First-principles data

r2SCAN predicts that CsEuTe2 [No. 194] ([0001] axis strained uniaxially by +2.4%) has a volume per atom of 42.9 Å³ per atom.
HSE06 predicts that U2AsN2 [No. 164] has a volume per atom of 17.2 Å³ per atom.